Task: estimate the RPBE+D3 result for a 2D slab of SnGe3S4Se4 (remark: doubtful: the cell and its end members may not have kept one structure).
Answer: enthalpy of mixing from the two-dimensional end members SnSSe and GeSSe of the same structure type 15.01 meV/atom

Task: estimate the DFT (PBE) result for La substituting for Y in A-type Y2O3 (space group P-3m1) (1 in 18).
Answer: unit-cell edge length a 3.687 Å, c 5.917 Å, average bond length at the dopant site (7 nearest neighbors) 2.487 Å and volume change per atom 1.209 %

Q: What does DFT-LDA give for In2SiGeO7 (space group Cm, No. 8) (remark: doubtful)?
A: The harmonic average of the effective mass of holes over crystal directions is 2.109 m₀.

Q: What does r2SCAN meta-GGA give for the (110) facet of TiNbRu2 intermetallic (space group Fm-3m, No. 225) (film thickness 4.4 Å)?
A: The electron work function is 4.32 eV.

Q: What does r2SCAN meta-GGA give for the (001) facet of Ni3In2Bi2 intermetallic (space group C2/m, No. 12) (film thickness 10.5 Å)?
A: The near-Fermi-level density of states (DOS, window half-width ≈ 0.2 eV) is 0.458 states/eV per atom.

Task: estimate the DFT (PBEsol) result for Hf2GeSi3N8 (space group Pm, No. 6).
Answer: volume per atom 12.6 Å³ per atom

Task: estimate the SCAN result for Bi2Sb2S3Te3 (space group Cm, No. 8) (remark: doubtful: it includes the strain energy of another functional's geometry).
Answer: formation enthalpy -0.16 eV atom⁻¹

Task: estimate the DFT-LDA result for NiAuSn8 intermetallic (space group C222, No. 21).
Answer: near-Fermi-level density of states (DOS, window half-width ≈ 0.2 eV) 0.381 states/eV per atom, G_VRH 26.97 GPa and Hill-averaged Young's modulus 71.72 GPa

Task: estimate the DFT (PBEsol) result for MgGeN2 (space group P3m1, No. 156).
Answer: G_VRH 70.86 GPa, Hill-averaged Young's modulus 181.9 GPa, stiffness matrix element C11 253.9 GPa, stiffness matrix element C12 100.1 GPa, stiffness matrix element C13 69.94 GPa and stiffness matrix element C33 275.0 GPa

Task: estimate the PBEsol+D4 result for a 2D slab of ordered In0.5Ga0.5Te (space group P6_3mc, No. 186) (layer count 3) (remark: doubtful).
Answer: electron affinity 4.22 eV

Q: What does PET-OMat-S (machine-learned potential) give for HfNb2CN2 (space group Immm) (remark: without LO-TO splitting)?
A: The ω_max(Γ) is 668 cm⁻¹.

Task: estimate the DFT (PBE) result for WC-type NbN (space group P-6m2).
Answer: formation enthalpy -1.17 eV atom⁻¹
In experiments on NbN (phase not stated), the formation enthalpy is -59 kcal/mol, or -1.28 eV/atom (298 K).

Q: What does DFT (PBE) give for the (010) facet of ordered CdSe0.25Te0.75 (space group Cm, No. 8) (film thickness 9.2 Å)?
A: The calculated E_g is 1.47 eV.

Task: estimate the PBE+D3(BJ) result for a substitutional Zn impurity at the Ga site (site 4 of 8) in ordered GaSe0.5S0.5 (space group P3m1, No. 156) (4.17% Zn substitution).
Answer: unit-cell edge length a 3.707 Å, c 30.89 Å, average bond length at the dopant site (4 nearest neighbors) 2.424 Å and volume change per atom -0.800 %

Q: What does DFT (PBE) give for the (111) facet of calcium osmium hydride (Ca2OsH6) (space group Fm-3m, No. 225) (film thickness 8.3 Å) (remark: doubtful: it includes the strain energy of another functional's geometry)?
A: The surface energy is 0.50 J/m2.

Task: estimate the DFT-LDA result for the (001) facet of MnP-type ZrTe (film thickness 10.5 Å) (remark: doubtful: it includes the strain energy of another functional's geometry).
Answer: surface energy 1.35 J/m2

Q: What does r2SCAN meta-GGA give for a neutral As-on-Mo antisite defect in WMoP3As (space group Cm, No. 8) (36-atom supercell)?
A: The near-Fermi-level density of states (DOS, window half-width ≈ 0.4 eV) is 0.186 states/eV per atom.

Task: estimate the DFT (PBE) result for Cu3Ni intermetallic (space group Pm-3m, No. 221) (remark: doubtful).
Answer: mean Fermi speed 4.592 10⁵ m/s

Task: estimate the DFT (PBE) result for the (110) facet of B2 RuAl (space group Pm-3m, No. 221) (film thickness 4.2 Å).
Answer: surface energy 2.37 J/m2

Q: What does DFT (PBEsol) give for Ta4Ti2NbVB8 (space group C2/m, No. 12)?
A: The mass density is 9.530 g/cc, the average nearest-neighbor distance is 2.231 Å, the unit-cell edge length a is 11.01 Å, the unit-cell parameter b is 6.380 Å, the c is 6.367 Å and the lattice parameter β (conventional cell) is 125.1 °.

Q: What does DFT (PBEsol) give for a substitutional Cl impurity at the N site in Hf2CN (space group P4/mmm, No. 123) (1 out of 8) (remark: doubtful: it includes the strain energy of another functional's geometry)?
A: The ΔE_sub is 4.06 eV.

Q: What does PBEsol+D3(BJ) give for the (110) facet of indium phosphide (InP) (film thickness 8.3 Å) (remark: doubtful: it includes the strain energy of another functional's geometry)?
A: The surface energy is 0.92 J/m2.
Experimentally, it has a surface energy of 0.86 J/m² (single crystal, (110) face, indentation bend fracture).

Task: estimate the DFT (PBE) result for a neutral Ta-on-Si antisite defect in TaSiC2 (space group P6_3mc, No. 186) (32-atom supercell).
Answer: near-Fermi-level density of states (DOS, window half-width ≈ 0.4 eV) 0.371 states/eV per atom

Task: estimate the vdW-DF-C09 result for a substitutional Ni impurity at the Mg site in magnesium vanadium bromide (Mg2VBr6) (space group P-31m, No. 162) (1 out of 6) (remark: doubtful: the moment doesn't fit the electron count, so bands are partly filled on this k-mesh).
Answer: net spin magnetization integrated over the cell 10.17 μ_B and largest local magnetic moment (spin contribution) 2.745 μ_B